binary-encounter-Bethe (BEB) theory on G0W0 levels//ωB97X-D3(BJ) gives gaseous TiCl3(OMe) (name: trichloro(methoxo)titanium) (remark: not checked against measurements) a total cross section for ionization by electron impact at 12 eV of 0.152 Å², a total cross section for ionization by electron impact at 15 eV of 2.36 Å², a total cross section for ionization by electron impact at 20 eV of 6.59 Å², a total cross section for ionization by electron impact at 30 eV of 12.4 Å², a total cross section for ionization by electron impact at 50 eV of 17.1 Å² and a total cross section for ionization by electron impact at 70 eV of 18.1 Å².
r2SCAN+rVV10 predicts that one H2 molecule in hydrogenated silicon-rich silicon nitride (SRN, a-SiN:H, H atomic fraction 13%) represented by Si52N56H16 (at one cell's bottleneck, in a ring of 6 Si and 4 N atoms, centred 1.81 Å from the nearest atom of the undisturbed glass, closest contact H to N 1.81 Å) (remark: not checked against measurements; the glass is a bond-switching model) has an activation energy for permeation, from the gas phase to the top of the easiest path through the glass of 1.41 eV, an overall diffusion barrier along the optimal minimum-energy path (MEP) through the glass, referenced to the lowest-energy site of 1.53 eV and a ΔZPE (permeation barrier) of 0.15 eV.
ωB97X-D3(BJ) gives the entrance-channel complex of the gas-phase SiH2I2 + HN(CH3)2 → SiH2IN(CH3)2 + HI protolysis (multiplicity: singlet) a Si–I distance (bond broken in the reaction) of 2.45 angstrom, a Mayer bond index of the Si-I bond that the reaction cleaves of 1.06, a H–N distance (bond broken in the reaction) of 1.02 angstrom, a Mayer bond index of the H-N bond that the reaction cleaves of 0.95, a distance between the Si and N atoms that become bonded in the reaction of 2.19 angstrom and a bond order (Mayer) of the Si–N bond formed on going from reactants to products of 0.44.
LAK on r2SCAN geometries predicts that an O atom (bonded to 3 In and 1 Zn; 2.95 Å from the defect) at interstitial H (charge -1; as H on metal; nearest metals Zn at 1.6 Å, In at 2.0 Å, In at 2.7 Å, Zn at 2.7 Å and Zn at 2.8 Å) in amorphous In-Zn oxide (In:Zn = 1:1) (remark: such values missed their lab check; a learned potential made the glass; usually not the lowest form at this charge; includes a lasting rearrangement of the glass) has a ¹⁷O quadrupole coupling C_Q (eQV_zz/h) of -2.20 MHz.
LAK with a full core hole on r2SCAN geometries gives an O atom (neighbours In at 2.04 Å (which has 5 O), In at 2.11 Å (5 O), In at 2.14 Å (5 O); 2.62 Å from the defect) at an O vacancy (charge +2; the missing O was bonded to 4 In; nearest metals In at 2.1 Å, In at 2.4 Å, In at 2.4 Å, In at 2.7 Å and In at 3.6 Å) in In-Ga-Zn oxide (amorphous, 10:1:1 metal atomic ratio) (broadening of 1 eV, energy axis shifted so the ZnO peak matches experiment) (remark: such values missed their lab check; a learned potential made the glass) an O K-edge absorption onset at a cross section of 0.25 Mb of 531.01 eV, a center of gravity of the O K-edge absorption from 528 to 548 eV of 538.25 eV, an O K-edge XAS peak position (1st of 4 peaks) of 533.9 eV, an O K-edge NEXAFS peak energy (2nd peak out of 4) of 536.3 eV, an energy of the 3rd of 4 absorption maxima at the oxygen K edge of 539.3 eV and an oxygen K-edge absorption peak energy (4th of 4 peaks) of 543.1 eV.
optB88-vdW//rev-vdW-DF2 gives the reaction SiH2Cl2* → SiH2Cl* + Cl* on Si-terminated TaSi2(10-12) precovered with 17.7 Ta per nm² (1.53 nm² cell) (remark: the same calculation in rev-vdW-DF2 missed its lab check on clean surfaces' barriers; the surface itself rearranges; an adsorbed state may be short-lived; it may split as it lands; the layer has a lower arrangement that the search missed; further bonds break past the saddle) an activation energy from the adsorbed reactant of 0.01 eV.
rev-vdW-DF2 predicts that the reaction Ir(acac)(CO)2* → Ir(CH3C(O)CC(CH3)O)(CO)2* + H* on Ir(211) precovered with 5.5 H per nm² (1.82 nm² cell, acac: acetylacetonate) (remark: this method missed its lab check on clean surfaces' barriers; the barrier may be far too high, as the path may not begin at the reactant's lowest pose) has an energy of the activated complex relative to the reactant in the gas phase of -2.16 eV and a ΔEa,app (covered − clean), with gas-phase reference states of 1.16 eV.
r2SCAN ΔSCF on r2SCAN+rVV10 geometries predicts that a C atom (bonded to 3 H and N; C-N 1.44 Å; one of 2 alike) of intact adsorbed Hf(NMe2)4 on hydroxylated MgO(111) (13.1 bridging OH/nm²) (coverage 1.09 × 10¹⁴ cm⁻²) (remark: its lab check passed, but had no case like this) has a BE(C 1s) relative to E_vac of the surface prior to adsorption (single-line experimental calibration) of 288.51 eV.
DD-PBE0 on HSE06 geometries gives the (Ga_Hf + V_O) complex in HfO4Zr [Pc] (polar orthorhombic phase, Hf and Zr in alternate (001) planes, charge 0, spin 1/2, on the O site with 2 Hf and 1 Zr at a mean 2.11 Å, about C1 symmetry, nucleus: Zr with 6 O at 2.01 to 2.19 Å, 3.98 Å from the atom with the most spin) (remark: this charge is never the stable one; the isotropic part is numerically unsure by about 3 MHz; the isotropic part lacks core polarization) a ⁹¹Zr isotropic hyperfine coupling constant of -17.1 MHz.
HSE06 on r2SCAN geometries gives an O atom (bonded to 2 In and 1 Ga at 1.85 to 2.19 Å) in In-Ga-Zn oxide (amorphous, 3:1:1 metal atomic ratio) (melt-quench model no. 5, without defects) (remark: such values missed their lab check; a learned potential made the glass) a ¹⁷O quadrupole coupling C_Q (eQV_zz/h) of 5.57 MHz.
LAK on r2SCAN geometries gives a Ga atom (neighbours O at 1.80, 1.86 and 1.92 Å; H at 1.62 Å; nearest metal Zn at 2.89 Å; 1.6 Å from the defect) at an O vacancy holding two H (charge +2; as one H on metal and a hydroxyl; the missing O was bonded to 1 Ga and 3 Zn; nearest metals Ga at 1.6 Å, Zn at 2.1 Å, Zn at 2.1 Å, Zn at 2.6 Å and In at 3.4 Å) in In-Ga-Zn oxide (amorphous, 1:3:6 metal atomic ratio) (remark: such values missed their lab check; a learned potential made the glass) a ⁷¹Ga NMR quadrupolar coupling parameter C_Q of -17.8 MHz and an electric-field-gradient (EFG) asymmetry η of 0.83.
r2SCAN molecular dynamics gives the recoil ejection of W from the surface of surface obtained by adding 7.1 F atoms per nm² to bare W(110) (out-of-plane outward kick to W, recoil energy 11.98 eV, surface bonds 10 W-W and 2 W-F, 1.55 Å below the highest atom, 0.85 nm² cell, T 0 K, one MD run) a potential energy gain after 169.57 fs of 9.84 eV, a potential energy gain after 231.68 fs of 10.03 eV and a potential energy gain after 316.67 fs of 9.91 eV.
ωB97M-V/C-PCM//B3LYP-D4 with no outer waters predicts that the reaction [Mn(C3H2O4)(H2O)4] + C3H2O4²⁻ ⇌ [Mn(C3H2O4)2(H2O)2]²⁻ + 2 H2O in aqueous solution (ligand, in any protonation state: malonate) (remark: the same calculation in ωB97M-V/SMD missed its lab check) has a binding constant expressed as log10 K at 25 °C of 13.4.
rev-vdW-DF2 gives the reaction H2* → 2 H* on Al-terminated RuAl(100) precovered with 20.5 H per nm² (supercell area of 1.07 nm²) (remark: not checked against measurements) a reaction energy relative to isolated adsorbed species, without coadsorbate interactions of 0.20 eV.
PBEsol on r2SCAN geometries predicts that Re solute in MoN [Pnma] (element-rich limits at μi = μi(pure element) or where a vacancy formation energy reaches zero, other compounds neglected) (remark: the same calculation in r2SCAN missed its lab check; the perfect host can distort, which makes this less sure; this route is in doubt) has an equilibrium Ea for Mo-vacancy-assisted diffusion from the ground-state site, Mo-rich of 3.95 eV and an equilibrium activation energy for diffusion by the Mo vacancy mechanism, relative to its most stable site (N-rich limit) of 2.88 eV.
r2SCAN+rVV10 gives the band of the rock of CH3 bonded to C (mixed with the C-C stretch of CH3 bonded to C; the 3rd highest in wavenumber of 3 such; 2 modes per cell) at the reacting site after the step AlMe2(OiPr) → AlMe(OiPr)* + Me* on Mo(110) (clean) (1.1 nm² surface cell) (remark: not checked against measurements; the product may have lower forms) an IR intensity per cell with the field normal to the surface of 3.0 km/mol.